First-principles data

Calculations on NaAgCuF4 (Pc) with SevenNet-l3i5 (machine-learned potential) yield a frequency of the lowest Γ-point optical mode (negative values denote imaginary frequencies) of 38.14 cm⁻¹.

Calculations on La2FeAlO6 (R-3) with PET-OMat-S (machine-learned potential) (remark: without LO-TO splitting) yield a highest Γ-point phonon frequency of 600 cm⁻¹.

With DFT-r2SCAN, we obtain for Ba2TiSnO6 (P4/mmm) a formation energy from the elements of -2.95 eV/atom.

Calculations on ordered Cd0.25Zn0.75Se (P-43m) with DFT-PBEsol yield a harmonic mean of the directional hole effective masses of 0.202 m_e.

Calculations on ordered Ga0.75Al0.25As0.25Sb0.75 (P3m1) with MACE-MPA-0 (machine-learned potential) yield an elastic modulus C44 of 23.43 GPa, a ν_H of 0.282, a H_V (empirical estimate) of 4.029 GPa, a longitudinal acoustic velocity (polycrystalline average) of 4.215 km s⁻¹, a polycrystalline transverse sound velocity of 2.322 km s⁻¹ and a Debye temperature (elastic) of 252.6 K.

With DFT (LDA), we obtain for Ge2BiSbTe5 (R3m) a mean atomic volume of 29.5 Å³ per atom.

With DFT-PBEsol, we obtain for Pt5Pd3Si8 (Pm) (uniaxial strain ∥ [001]: -1%) a longest Pt–neighbour distance in the first coordination sphere of 2.899 angstrom and a mean transverse strain ε_trans of 0.360 %.

Calculations on a 2D slab of ZrNCl (uniaxially strained in-plane by +1.5%, normal to a shortest lattice vector) with DFT-r2SCAN yield an EA of 4.76 eV.

Calculations on rhombohedral BiFeO3 (under 10 GPa) with DFT-PBEsol yield a net magnetic moment μ of 0.00 Bohr magnetons per atom. When BiFeO3 (perovskite) is measured, the saturation moment per atom is 0.01 μB (in a saturating field, 5 K, weak ferromagnetism of canted antiferromagnet, epitaxial film, SQUID magnetometry).

With DFT-PBEsol, we obtain for TiO2 (P3221) (+1.6% [1-100] uniaxial strain, lateral dimensions fixed) (remark: doubtful) a harmonic mean of the directional hole effective masses of 1.692 m_e. As measured, unstrained TiO2 (anatase, I41/amd) has a hole mass of 0.8 m_e (298 K).

Calculations on LiBiO3 (R-3c) with DFT-PBEsol yield a frequency of the lowest Γ-point optical mode (negative values denote imaginary frequencies) of -169.1 cm⁻¹.

Calculations on RuCoCuAl3 (Amm2) (uniaxial strain ∥ [100]: -2.4%) with DFT-PBE yield a DOS within ~0.2 eV of E_F of 0.432 states/eV per atom, a spin polarization near the Fermi level of 0.56 %, a largest single-site spin moment (m_max) of 0.305 μ_B, an E_strain of 3.780 meV atom⁻¹ and a uniaxial stress σ (positive in tension) of -3.958 GPa.